Relaxed structures from a DFT study of the aqueous equilibrium [Cd(C6H5O7)(H2O)5]⁻ ⇌ [Cd(C6H5O7)(OH)(H2O)2]²⁻ + 2 H2O + H⁺; ligand, in any protonation state: citrate

They can include metastable forms and fragments. Learned potentials proposed many of the starting structures.

A dissolved species (6 C, 1 Cd, 8 H and 9 O atoms, charge -2, singlet), relaxed in B3LYP-D4 in a continuum of water:
24
pbc="F F F"
Cd 0.147 2.262 0.107
O -0.502 0.213 -0.726
C -0.262 -0.78 0.283
C -1.514 -0.872 1.162
C -1.967 0.386 1.919
O -1.45 1.522 1.664
O -2.876 0.22 2.767
C 0.008 -2.114 -0.441
C 1.172 -2.043 -1.442
O 1.893 -3.051 -1.603
O 1.315 -0.945 -2.086
C 0.976 -0.426 1.175
O 1.472 0.745 1.098
O 1.406 -1.319 1.929
H -2.359 -1.173 0.52
H -1.382 -1.677 1.899
H 0.187 -2.916 0.283
H -0.897 -2.378 -1.015
O -0.092 4.318 -0.244
O 1.873 1.992 -1.695
H 0.142 -0.032 -1.458
H -0.811 4.636 0.322
H 1.905 1.033 -1.879
H 1.616 2.398 -2.538

A dissolved species (6 C, 1 Cd, 10 H and 10 O atoms, charge -2, singlet), relaxed in B3LYP-D4 in a continuum of water:
27
pbc="F F F"
Cd 0.859 -1.424 1.508
O 0.98 0.145 -0.155
C 0.055 1.23 -0.137
C -1.18 0.899 -1.024
C -2.081 -0.199 -0.455
O -1.749 -1.418 -0.647
O -3.095 0.144 0.198
C 0.773 2.486 -0.669
C 1.466 2.288 -2.027
O 1.511 3.257 -2.82
O 1.996 1.149 -2.252
C -0.403 1.447 1.329
O -0.162 0.516 2.165
O -1.006 2.502 1.604
H -0.804 0.594 -2.012
H -1.774 1.815 -1.14
H 0.074 3.328 -0.732
H 1.566 2.765 0.046
O 2.407 -2.218 2.711
O -1.299 -2.391 1.868
O 0.626 -2.671 -0.553
H 1.519 0.266 -0.997
H 2.498 -3.155 2.485
H -1.243 -3.359 1.903
H -1.695 -2.183 0.985
H -0.226 -2.216 -0.79
H 0.384 -3.597 -0.394

A dissolved species (6 C, 1 Cd, 6 H and 8 O atoms, charge -2, singlet), relaxed in B3LYP-D4 in a continuum of water:
21
pbc="F F F"
Cd 2.406 -0.069 0.828
O 0.462 -1.03 0.058
C -0.479 0.039 -0.134
C -0.206 0.701 -1.492
C 1.135 1.398 -1.756
O 2.16 1.159 -1.027
O 1.177 2.168 -2.739
C -1.895 -0.569 -0.132
C -2.217 -1.401 1.116
O -1.247 -2.038 1.65
O -3.4 -1.443 1.522
C -0.355 1.1 1.009
O -1.278 1.925 1.138
O 0.695 1.078 1.736
H -0.298 -0.08 -2.266
H -1.001 1.431 -1.695
H -1.971 -1.249 -0.999
H -2.648 0.216 -0.264
O 4.121 -0.881 1.679
H 0.017 -1.61 0.757
H 4.823 -0.846 1.012

A dissolved species (6 C, 1 Cd, 12 H and 11 O atoms, charge -2, singlet), relaxed in B3LYP-D4 in a continuum of water:
30
pbc="F F F"
Cd -0.854 0.557 1.242
O 0.211 -0.962 0.144
C 0.983 -0.496 -0.909
C 2.315 -1.273 -0.931
C 3.095 -1.224 0.388
O 3.028 -0.176 1.104
O 3.804 -2.225 0.679
C 0.236 -0.748 -2.271
C -1.013 0.115 -2.432
O -2.074 -0.215 -1.796
O -0.945 1.141 -3.156
C 1.282 1.044 -0.856
O 2.142 1.514 -1.637
O 0.589 1.768 -0.068
H 2.984 -0.895 -1.72
H 2.104 -2.326 -1.171
H -0.044 -1.812 -2.275
H 0.914 -0.555 -3.113
O -2.545 1.808 -0.004
O -1.997 1.267 3.105
O 1.041 0.594 2.784
O -2.657 -1.118 0.735
H -2.528 1.217 -0.798
H 1.767 0.28 2.18
H -2.946 1.065 3.056
H -3.547 -0.755 0.862
H -2.168 2.649 -0.308
H -2.465 -0.992 -0.227
H 0.975 -0.082 3.475
H -1.686 0.835 3.918

A dissolved species with 12 outer waters (6 C, 1 Cd, 32 H and 21 O atoms, charge -2, singlet), relaxed in B3LYP-D4 in a continuum of water:
60
pbc="F F F"
Cd -0.308 1.695 -0.012
O -1.224 -0.459 -0.539
C -0.845 -1.397 0.481
C -1.861 -1.319 1.622
C -2.096 0.037 2.289
O -1.343 1.026 2.015
O -3.036 0.104 3.118
C -0.857 -2.811 -0.139
C 0.149 -2.941 -1.282
O 0.919 -3.936 -1.322
O 0.151 -1.999 -2.139
C 0.593 -1.076 0.988
O 1.131 -0.004 0.581
O 1.154 -1.897 1.749
H -2.833 -1.679 1.252
H -1.557 -2.018 2.416
H -0.671 -3.565 0.632
H -1.865 -2.983 -0.549
O -1.617 3.417 -0.289
O 0.518 1.974 -2.202
H -0.779 -0.79 -1.368
H -1.857 3.715 0.607
H 1.482 1.759 -2.259
H 0.443 2.952 -2.303
O 3.89 -1.814 1.12
H 4.06 -0.879 0.906
H 2.954 -1.819 1.43
O 3.141 1.193 -2.303
H 3.006 0.25 -2.61
H 3.709 1.61 -2.967
O 1.493 3.037 0.887
H 2.327 2.529 0.746
H 1.583 3.837 0.345
O 3.53 1.145 0.453
H 3.567 1.198 -0.528
H 2.706 0.62 0.605
O -0.117 4.663 -2.033
H 0.572 5.178 -1.588
H -0.708 4.312 -1.293
O -4.526 -2.086 3.749
H -5.09 -1.794 4.481
H -3.983 -1.29 3.516
O 1.644 -4.668 1.301
H 1.396 -4.596 0.354
H 1.459 -3.762 1.62
O -2.096 3.572 2.651
H -3.031 3.576 2.902
H -1.875 2.616 2.515
O 3.666 -3.205 -1.291
H 2.745 -3.544 -1.286
H 3.761 -2.727 -0.433
O 2.661 -1.32 -3.057
H 1.727 -1.537 -2.818
H 3.175 -1.936 -2.482
O -3.963 0.122 -0.942
H -3.915 1.07 -1.209
H -3.029 -0.131 -0.793
O -3.766 2.799 -1.625
H -3.536 2.914 -2.559
H -2.928 3.057 -1.111

A dissolved species with 12 outer waters (6 C, 1 Cd, 34 H and 22 O atoms, charge -2, singlet), relaxed in B3LYP-D4 in a continuum of water:
63
pbc="F F F"
Cd 0.053 -1.538 1.386
O 0.516 0.073 -0.256
C 0.216 1.383 0.229
C -1.28 1.69 0.049
C -2.242 0.744 0.759
O -1.806 -0.085 1.603
O -3.473 0.857 0.48
C 1.077 2.409 -0.538
C 0.952 2.32 -2.061
O 1.073 3.386 -2.726
O 0.775 1.177 -2.577
C 0.611 1.439 1.729
O 1.114 0.393 2.257
O 0.44 2.522 2.326
H -1.527 1.689 -1.023
H -1.495 2.707 0.414
H 0.835 3.425 -0.206
H 2.14 2.228 -0.304
O 1.557 -3.14 1.33
O -1.007 -2.413 3.326
O -1.428 -2.651 -0.1
H 0.58 0.154 -1.244
H 1.226 -3.751 0.649
H -0.423 -3.173 3.566
H -1.832 -2.801 2.95
H -2.091 -3.062 0.5
H -0.899 -3.376 -0.511
O -4.925 -1.179 1.527
H -4.402 -0.422 1.143
H -5.616 -1.365 0.874
O 1.891 -2.27 -2.256
H 2.544 -2.113 -1.522
H 2.427 -2.438 -3.045
O 3.764 0.325 1.359
H 2.857 0.323 1.739
H 4.353 0.19 2.117
O 1.259 2.581 4.938
H 1.132 3.501 5.212
H 0.962 2.557 3.993
O -4.381 2.782 -1.218
H -5.339 2.796 -1.078
H -4.046 2.085 -0.598
O 3.507 -2.061 -0.092
H 2.806 -2.485 0.494
H 3.666 -1.189 0.331
O 0.679 0.833 -5.31
H 0.81 1.763 -5.586
H 0.705 0.907 -4.326
O 1.272 5.865 -1.607
H 1.203 4.957 -1.995
H 1.289 6.457 -2.373
O 1.007 -4.235 3.644
H 0.811 -5.174 3.509
H 1.28 -3.883 2.732
O -3.226 -3.264 1.896
H -3.891 -2.534 1.773
H -3.738 -4.07 2.058
O 1.05 3.651 -5.431
H 1.945 3.926 -5.679
H 1.08 3.546 -4.444
O 0.418 -4.321 -1.22
H 0.227 -5.011 -1.873
H 0.959 -3.639 -1.695

A dissolved species with 12 outer waters (6 C, 1 Cd, 38 H and 24 O atoms, charge -2, singlet), relaxed in B3LYP-D4 in a continuum of water:
69
pbc="F F F"
Cd 1.214 -1.041 0.984
O 0.44 0.468 -0.647
C -0.109 1.708 -0.191
C -1.371 2.05 -0.984
C -2.586 1.144 -0.834
O -2.491 0.007 -0.297
O -3.669 1.594 -1.319
C 0.941 2.838 -0.381
C 1.394 2.934 -1.837
O 1.24 4.001 -2.475
O 1.9 1.868 -2.325
C -0.379 1.628 1.332
O 0.33 0.82 2.012
O -1.224 2.409 1.816
H -1.119 2.047 -2.058
H -1.685 3.075 -0.752
H 0.517 3.792 -0.046
H 1.822 2.604 0.236
O 1.661 -3.063 0.227
O -1.098 -1.738 1.209
O -1.442 -1.893 -2.252
H 1.094 0.697 -1.358
H 2.358 -2.981 -0.443
H -1.139 -2.562 0.67
H -1.587 -1.051 0.689
H -1.767 -1.211 -1.631
H -1.24 -2.665 -1.675
O 1.971 -1.626 3.182
H 1.875 -2.613 3.183
H 1.327 -1.247 3.826
O 3.339 -0.181 0.359
H 3.499 -0.698 -0.468
H 3.956 -0.528 1.045
O -1.165 5.464 -2.248
H -0.358 4.906 -2.286
H -1.922 4.858 -2.395
O -2.009 -1.985 3.768
H -1.72 -1.957 2.821
H -1.859 -2.9 4.049
O 3.377 -1.723 -1.898
H 4.09 -1.669 -2.551
H 2.534 -1.631 -2.418
O 1.092 -1.553 -3.36
H 0.203 -1.607 -2.936
H 1.083 -0.718 -3.883
O -5.816 -0.074 -1.263
H -5.012 0.509 -1.263
H -5.507 -0.908 -0.879
O 1.95 -4.252 2.545
H 1.142 -4.769 2.677
H 1.881 -3.885 1.607
O 4.616 -1.049 2.64
H 3.716 -1.272 2.976
H 5.089 -1.894 2.613
O -3.512 3.922 -2.731
H -4.283 4.456 -2.488
H -3.595 3.091 -2.193
O 1.133 0.89 -4.696
H 1.833 0.977 -5.36
H 1.474 1.364 -3.892
O -0.671 -3.842 -0.482
H -0.8 -4.795 -0.377
H 0.307 -3.633 -0.266
O -0.012 -0.21 4.5
H 0.058 0.265 3.635
H -0.744 -0.853 4.353
O -1.761 2.198 4.527
H -1.244 1.415 4.792
H -1.561 2.283 3.563
